Compound  System  Theory  Remark  ν̃_harm of the band's lowest-wavenumber component [1/cm]  Harmonic wavenumber of the highest mode in the band [1/cm]  Harmonic IR band position for out-of-plane polarization [1/cm]  Harmonic frequency for in-plane polarization [1/cm]
β-Si3N4(0001) functionalized with NH2 at 6.0/nm² and NH at 6.0/nm²  band of the Si-N stretch of NH2 bonded to Hf and Si (mixed with the motion of the slab's own bonds; symmetric Si-N stretch of N bonded to Hf and two Si; 5 modes per cell) at the reacting site after the step N-HfCl2(NH2)* + NH3 → N-HfCl(NH2)2* + HCl (earlier: HfCl4 binds at N-H and loses Cl as HCl, then NH3 replaces the grafted group's Cl with NH2, releasing HCl), 1.5 nm² supercell  r2SCAN+rVV10  such values missed their lab check in r2SCAN+rVV10; the product may have lower forms; less sure, as it couples to atoms that were held  770  846  840  818